DFT results

Within HSE06 on r2SCAN geometries, an O atom (bonded to 1 In and 3 Zn; 3.10 Å from the defect) at interstitial H (charge -1; as H on metal; nearest metals Zn at 1.6 Å, Zn at 1.8 Å, In at 2.7 Å, In at 2.7 Å and Zn at 3.2 Å) in InGaZnO4 with an amorphous structure (remark: such values missed their lab check; a learned potential made the glass; usually not the lowest form at this charge; includes a lasting rearrangement of the glass) is found to have an electric quadrupole coupling constant C_Q of the O-17 nucleus of 1.40 MHz.